Simulation summary

tetragonal InPd5Y2 (space group I4mm)
functional: r2SCAN
reflectance (λ = 450 nm): 51 %
reflectance (λ = 550 nm): 49 %
reflectance (λ = 633 nm): 51 %
reflectance (λ = 650 nm): 53 %

trigonal InZn6Y2 (space group P-3m1)
functional: r2SCAN
width of the energy range where the principal components of Re ε differ in sign: 0.00 eV
mean ε2 over 800–2500 nm (interband only, no Drude term): 47

rhombohedral Al4CdSb4S (space group R3m)
functional: r2SCAN+rVV10
band gap pressure coefficient: 21.6 meV/GPa
computed change in band gap per unit volumetric strain: -1.23 eV
computed V(∂Eg^dir/∂V): -1.23 eV
incompressibility K: 57.1 GPa

tetragonal Al3CuPd4La2 (space group P-4m2)
functional: r2SCAN
formation enthalpy: -0.78 eV per atom

trigonal CrPbKF6 (space group P-31c)
functional: r2SCAN+U
Cr–F nearest-neighbor distance: 1.92 Å
Pb–F nearest-neighbor distance: 2.48 Å
K–F nearest-neighbor distance: 2.57 Å

trigonal Fe7Ti5 (space group P-3m1)
functional: r2SCAN
formation enthalpy: -0.17 eV per atom

tetragonal AlRu4Ge3 (space group P4/mmm)
functional: r2SCAN
4d-projected electron count per Ru site in the occupied bands: 7.6
Ru 4d-band center vs. EF (occupied states): -2.58 eV
3p-projected electron count per Al site in the occupied bands: 2.0
Al 3p-band center vs. EF (occupied states): -4.12 eV
4s-projected electron count per Ge site in the occupied bands: 1.3
Ge 4s-band center vs. EF (occupied states): -9.85 eV

orthorhombic AgPd2Mg5 (space group Pbam)
functional: r2SCAN
reflectance (λ = 450 nm): 63 %
reflectance (λ = 550 nm): 76 %
reflectance (λ = 633 nm): 74 %
reflectance (λ = 650 nm): 73 %

monoclinic C18H17N3O (space group P2_1)
functional: r2SCAN with spin–orbit coupling
r2SCAN Eg w/ SOC: 2.91 eV

orthorhombic RhSrC2 (space group Amm2)
functional: r2SCAN
interband ε2 at 0.5 eV: 0.02
interband ε2 at 0.75 eV: 0.07
interband ε2 at 1 eV: 0.33
interband ε2 at 1.25 eV: 4.2
interband ε2 at 1.5 eV: 8.0
interband ε2 at 2 eV: 14

Y2Br5 (space group P21/m)
functional: r2SCAN+rVV10
electron effective mass parallel to the layers: 1.3 mₑ
me* (DOS): 2.3 mₑ
effective density of states in the conduction band at 300 K: 8.5e+19 cm⁻³
ΔE to next CB (same spin): 0.00 eV
mh*: 4.0 mₑ
hole mass mh along the layers: 2.7 mₑ

SrAg4In (space group F-43m)
functional: r2SCAN
interband ε2 at 3 eV: 5.5
interband ε2 at 5 eV: 2.6

orthorhombic K2Fe2O(C2O4)2Cl2·4H2O (space group Fdd2)
functional: r2SCAN+U+rVV10
E above hull: 72 meV/atom
density: 2.31 g/cm3

Hf5FeSb2 (space group I4/mcm)
functional: r2SCAN
PDOS(EF) of hafnium 5d orbitals per eV per atom of Hf: 0.87
PDOS(EF) of iron 3d orbitals per eV per atom of Fe: 0.79
PDOS(EF) of antimony 5s orbitals per eV per atom of Sb: 0.013
PDOS(EF) of antimony 5p orbitals per eV per atom of Sb: 0.089

triclinic C12H10BrN3O2S (space group P-1)
functional: r2SCAN+rVV10
E above hull: 283 meV/atom
atomization energy per atom: 4.96 eV per atom
density: 1.79 g/cm3

monoclinic ScCsP2Se7 (space group C2)
functional: r2SCAN+rVV10
average Bader volume per Cs atom: 39.1 Å3
average Bader volume per Sc atom: 10.9 Å3
average Bader volume per P atom: 14.9 Å3
average Bader volume per Se atom: 34.5 Å3

FrUZrTe5 (space group Pmma)
functional: r2SCAN+rVV10
DOS at EF: 0.32 per eV per atom

triclinic LaBi6O20P4 (space group P-1)
functional: r2SCAN
single-crystal elastic constant C45: 1.7 GPa
single-crystal elastic constant C46: 3.3 GPa
single-crystal elastic constant C56: 1.5 GPa

NaYP2O7 (space group P21)
functional: HSE06
computed Eg^dir: 7.30 eV
computed E_gap with SO coupling: 7.28 eV

W2Rh3Ir3 (space group Amm2)
functional: r2SCAN
interband ε2 at 0.5 eV: 62
interband ε2 at 0.75 eV: 47
interband ε2 at 1 eV: 35
interband ε2 at 1.25 eV: 33
interband ε2 at 1.5 eV: 30
interband ε2 at 2 eV: 39

tetragonal ZnPd3La2Ge4 (space group P-4m2)
functional: r2SCAN
bare intraband plasma frequency ħω_p: 4.60 eV
minimum unscreened plasma energy over polarizations: 3.20 eV
first (lowest) plasmon energy: 13.42 eV
solar absorptance of an opaque sample: 43 %
daylight transmission at 10 nm thickness: 30 %
width of the energy range where the principal components of Re ε differ in sign: 0.00 eV

orthorhombic RuNb5Ta2 (space group Pbam)
functional: r2SCAN
reflectance (λ = 450 nm): 56 %
reflectance (λ = 550 nm): 60 %
reflectance (λ = 633 nm): 60 %
reflectance (λ = 650 nm): 61 %

rhombohedral Cd2LuSbO6 (space group R3)
functional: r2SCAN
size of the Sb NMR quadrupolar coupling CQ: 3.37 MHz
highest nuclear quadrupole resonance frequency of antimony: 1.01 MHz

Hf3PdPt2In2Al (space group Amm2)
functional: r2SCAN
density of states at the Fermi level with spin-orbit coupling: 0.23 per eV per atom